- Ag2Ga2Se3S (space group C2), N substituting for S (N_S): r²SCAN with HSE06 band edges unpaired electrons (charge 0) 1, unpaired electrons (charge -1) 0.00
- Sr2SnO4 (space group Cmce), interstitial H: DFT-HSE06 transition level above valence band (+1/-1) 3.72 eV, transition level below conduction band (+1/-1) 0.89 eV